First-principles data

r2SCAN predicts that monoclinic Pd<sub>4</sub>Pt<sub>2</sub>In in C2/m, no. 12 has an electrons per atom (filled shells, Pd 4d) of 9.3, a band centre from the Fermi level (filled shells, Pd 4d) of -2.58 eV, an electrons per atom (filled shells, Pt 5d) of 9.0, a band centre from the Fermi level (filled shells, Pt 5d) of -2.95 eV, an electrons per atom (filled shells, In 5s) of 1.1 and a band centre from the Fermi level (filled shells, In 5s) of -6.44 eV. r2SCAN gives Ca2Pd7ZnP3 in I-4m2 a unscreened plasma energy of free electrons of 3.15 eV, a least unscreened plasma energy over polarisations of 1.18 eV, a lowest plasmon of 13.22 eV, a sunlight absorbed by an opaque piece of 41 %, a daylight through a 10 nm film of 28 % and a width of hyperbolic range of 0.03 eV. r²SCAN+rVV10 predicts that monoclinic CeNpBr<sub>6</sub> in C2/m, no. 12 has an electron mass within layers of 6.9 m_e, an electron density of states mass of 14 m_e, an effective density of conduction states at 300 K of 1.3e+21 per cm³, a distance to the next conduction band of its spin of 0.00 eV, a hole density of states mass of 24 m_e and an effective density of valence states at 300 K of 2.9e+21 per cm³. r2SCAN predicts that tetragonal SrNiRhGa<sub>2</sub> in I-4m2, no. 119 has a quadrupole coupling size (Ni) of 4.09 MHz, a highest NQR line (Ni) of 2.04 MHz, a field gradient Vzz (Rh) of 0.78 ×10²¹ V/m², a field gradient's asymmetry (Rh) of 0.00, a field gradient Vzz (Ga) of -2.97 ×10²¹ V/m² and a field gradient's asymmetry (Ga) of 0.84.